Calculated properties

* Al-terminated RuAl(100) with an adlayer of CHC, 1.07 nm² cell: optB88-vdW//rev-vdW-DF2 (remark: not checked against measurements; at best metastable in rev-vdW-DF2) integral formation energy per adsorbate at 11.2 nm⁻², CH$_4$(g)/H$_2$(g) references 3.82 eV
* ZrO$_2$ (Pca2₁) doped with Ce at 6.25% of the cation sublattice, clamped to the polar phase's (001) plane at -3% biaxial strain, in its own lowest orientation, one quasi-random Zr30Ce2O64 cell: HSE06 on r2SCAN+rVV10 geometries (remark: not checked against measurements) highest occupied electronic level measured from that of the polar Pca2_1 film, with energies lined up at the anions -0.10 eV, conduction band minimum relative to that of the polar Pca21 film (aligned at the anions) -0.13 eV
* bare W(110) surface, reaction MoCl5 → MoCl4* + Cl* at a full inhibitor layer of thiophene (bound by thiophene → C4H4S*; 2.7 per nm²), 1.48 nm² cell: optB88-vdW//r2SCAN+rVV10 (remark: not checked against measurements; from a constrained structure, not a true saddle) ΔE‡ relative to the separated reactants -0.85 eV, increase in TS energy caused by the inhibitor, relative to the uninhibited surface, each at its best site 5.15 eV
* vulcanite copper(II) telluride (Pmmn, orthorhombic), r2SCAN structure, axes a < b < c: r2SCAN + Boltzmann transport with a constant mean free path (remark: not checked against measurements; without dispersion, so weakly bound layers or chains may lie too far apart; the lattice has imaginary phonons at 295 K in one or more functionals) transverse ordinary magnetoresistance Δρ/ρ$_0$ (three-axis mean, B × mean free path = 100 T·nm) 1.1 %, transverse ordinary magnetoresistance Δρ/ρ$_0$ (three-axis mean, B × mean free path = 1000 T·nm) 34 %, orbital contribution to the longitudinal magnetoresistance at Bλ = 100 T nm, averaged over x, y and z 0.96 %, orbital contribution to the longitudinal magnetoresistance at Bλ = 1000 T nm, averaged over x, y and z 19 %
* amorphous-state HfF$_4$, reaction Hf* + F* + C2H6(g) → Hf(C2H5)* + HF(g) at a top Hf atom (originally bonded to 6 F), 1.39 nm² cell: ωB97M-V//r2SCAN+rVV10 (remark: not checked against measurements; one site of one small amorphous model) ΔE$_{rxn}$ for the ligand-uptake step 2.31 eV
* amorphous oxide with a metal composition of In:Ga:Zn = 1:1:2, Ga atom (with a share of the trapped electrons; neighbours O at 1.86, 1.92 and 1.96 Å; nearest metal Zn at 2.57 Å; 1.54 Å from the defect) at an O vacancy (charge 0; the missing O was bonded to 1 Ga and 2 Zn; nearest metals Ga at 1.5 Å, Zn at 1.6 Å, Zn at 2.0 Å, Zn at 3.5 Å and Zn at 3.6 Å): r2SCAN meta-GGA (remark: not checked against measurements; a learned potential made the glass; with the core hole its sign may differ) Ga 1s binding energy shift in the initial-state approximation, relative to the Ga mean in the pristine film 0.28 eV, initial-state Ga 1s core-level shift (CLS) from the same atom's binding energy in the pristine structure 0.40 eV
* amorphous SiBCN with 8% H (modelled as Si28B24N54C8H10), one HF molecule: transition-state theory on rev-vdW-DF2 on r2SCAN+rVV10 geometries (remark: not checked against measurements; the glass is a bond-switching model; may hold only below about 10^-2 Pa; for the intact gas, which may also react with the glass; may be too low, as a cell with no path isn't counted; uncertain by an order of magnitude or more; a real film may be far more permeable; in some cells the gas reacts beyond the saddle) log10 P (P in mol m⁻¹ s⁻¹ Pa⁻¹, dilute gas, 25 °C, median of 3 cells) -14.0
* a free-standing (001) film of 16 cation layers cut from rutile (P42/mnm) TiO2, bare: r2SCAN+rVV10 (remark: this method missed its lab check) interlayer relaxation between cation layers 7 and 8 relative to the bulk (numbered from the surface, averaged over both faces) -14.6 %, interlayer relaxation between cation layers 8 and 9 relative to the bulk (numbered from the surface, averaged over both faces) 14.9 %
* gas-phase dissociation GeMe3(SiH3) → GeMe3 + SiH3: B2GP-PLYP-D3(BJ)//ωB97X-D3(BJ) (remark: not checked against measurements) BDE(0 K) 3.16 eV
* methylated amorphous SiO$_2$ with 2.8 Si-CH$_3$/nm² and 1.4 OH/nm² (model of SiOCH), dichlorobis(cyclopentadienyl)hafnium adsorbed, 1.45 nm² cell: transition-state theory on HSE06-D3(BJ)//r2SCAN+rVV10 (remark: not checked against measurements; one patch of a glass that a learned potential made; the slab may have a lower form) molecular desorption activation energy from the local Arrhenius slope at 250 °C 0.94 eV, log10 k$_{des}$ (k$_{des}$ in s⁻¹) for desorption of the intact molecule at 150 °C 7.1, log10 k$_{des}$ (k$_{des}$ in s⁻¹) for desorption of the intact molecule at 250 °C 9.3, log10 k$_{des}$ (k$_{des}$ in s⁻¹) for desorption of the intact molecule at 350 °C 10.7, log10 k$_{des}$ (k$_{des}$ in s⁻¹) for desorption of the intact molecule at 450 °C 11.7
* V(NH$_2$)$_2$ + O⁺ + 2e⁻ channel in the electron ionization of gas-phase VO(NH$_2$)$_2$: B2GP-PLYP-D3(BJ)//ωB97X-D3(BJ) (remark: not checked against measurements) thermodynamic threshold energy at 0 K 20.64 eV
* L10 CdPd, r2SCAN structure: HSE06 + Boltzmann transport with a constant mean free path (remark: not checked against measurements) transverse ordinary magnetoresistance Δρ/ρ$_0$ (three-axis mean, B × mean free path = 100 T·nm) 0.80 %, transverse ordinary magnetoresistance Δρ/ρ$_0$ (three-axis mean, B × mean free path = 1000 T·nm) 21 %, orbital contribution to the longitudinal magnetoresistance at Bλ = 100 T nm, averaged over x, y and z 0.13 %, orbital contribution to the longitudinal magnetoresistance at Bλ = 1000 T nm, averaged over x, y and z 3.0 %
* Ir (Fm-3m), Cu on Ir's site at the coherent twin boundary on (111): r2SCAN meta-GGA QTAIM charge of Cu in the site adjacent to the fault plane 0.39 e, distance between copper and its closest atom, for Cu on the site nearest the fault plane 2.717 angstrom, Q$_{Bader}$(Cu), far from the fault 0.40 e, shortest interatomic distance to Cu at a site far from the fault 2.711 angstrom, V$_{rel}$ (far from the fault) -1.9 Å3
* interstitial O$_2$ in amorphous Ga-Zn-O (Ga:Zn = 5:1), charge -1, as a superoxide ion, with O bonded to no metal, and O bonded to Ga at 2.14 Å, Ga at 2.33 Å: r2SCAN meta-GGA (remark: a learned potential made the glass) d_O–O 1.324 angstrom, wavenumber of the highest harmonic normal mode of the defect in a frozen host 1162 cm-1, average partial charge of that oxygen from Bader analysis -0.41 e
* Sn substituting for Ni at the Σ5 (310)[001] symmetric tilt grain boundary in NiAl with the CsCl structure, substituting on the most compressed Ni site, one solute atom per 0.78 nm²: r2SCAN meta-GGA (remark: not checked against measurements; the solute relaxes over 1 Å off that site) impurity segregation energy with respect to a substitutional lattice site in bulk NiAl (negative if bound) -0.87 eV
* amorphous In-Ga mixed oxide with a molar In-to-Ga ratio of 3:1, O atom (bonded to 3 In at 2.05 to 2.08 Å), defect-free, quenched sample 3: LAK on r2SCAN geometries (remark: such values missed their lab check; a learned potential made the glass) ¹⁷O quadrupole coupling C_Q (eQV_zz/h) 4.70 MHz